Calculated properties

## the first transition state in the aqueous cleavage of the Ge-O bond of Ge(OH)F2-OSiH3 (a cluster model of SiGe's oxide) by HCl, 3 further explicit waters, etchant at 1 mol/L, its parts already together, associative path; at this point: Ge-Cl forms
ωB97M-V/SMD//B3LYP-D4 results
Ge(central)–O(leaving) Wiberg index: 0.76
partial charge on the central Ge from IAO population analysis: 1.91 e
leaving-oxygen IAO charge: -0.95 e
Wiberg bond index (WBI) for the incipient Ge–Cl bond: 0.04

## second intermediate in the aqueous cleavage of the Ge-O bond of GeF3-OSi(OH)3 (a cluster model of a silicate of Ge) by HF2⁻, 3 further explicit waters, etchant at 1 mol/L, associative path; at this point: adduct
ωB97M-V/SMD//B3LYP-D4 results
Ge(central)–O(leaving) Wiberg index: 0.57
partial charge on the central Ge from IAO population analysis: 1.85 e
leaving-oxygen IAO charge: -0.98 e

## the first transition state in the aqueous cleavage of the Ge-O bond of Ge(OH)3-OGe(OH)3 (a cluster model of GeO2) by water, 4 further explicit waters, in pure water, associative path; at this point: Ge-O forms
ωB97M-V/SMD//B3LYP-D4 results
Ge(central)–O(leaving) Wiberg index: 0.73
partial charge on the central Ge from IAO population analysis: 1.75 e
leaving-oxygen IAO charge: -0.94 e
Wiberg bond index (WBI) for the incipient Ge–O bond: 0.16